With r2SCAN, we obtain for palmierite-type strontium phosphate a formation energy of -3.16 eV/atom. In the lab, Sr3(PO4)2 (R-3m) shows a formation enthalpy of -985.4 kcal/mol, or -3.287 eV/atom (298 K).
Calculations on Sr₂NiTeO₆ in P2₁/c with r2SCAN yield a largest atomic moment of 1.65 μB, a magnetisation of 0.00 T and a lead of parallel spins over the best other order of -29 meV per magnetic atom.
Calculations on lithium borohydride in Cc with PBE yield a volume of 8.5 Å³/atom.
Calculations on SrCa(CO3)2 in P21 with r2SCAN yield a density of 3.12 g/cm³, an energy above competing phases of 34 meV/atom and a cohesive energy of 6.03 eV/atom.
Calculations on NiMnO₃ in P3̄1c with r2SCAN+U yield a formation energy of -1.62 eV/atom.
With PBE, we obtain for RbNi₂P in Pmmn a density of 4.69 g/cm³, an energy above competing phases of 41 meV/atom, a cohesive energy of 3.79 eV/atom and a states at Fermi level of 0.32 per eV per atom.
Calculations on SmInSn₂ in P4/mmm with PBEsol (remark: 4f moments left out) yield a net magnetic moment of 0.00 μB/atom.
With PBE, we obtain for CsKIBr in Pmmn a density of 2.66 g/cm³, an energy above competing phases of 53 meV/atom and a cohesive energy of 2.69 eV/atom.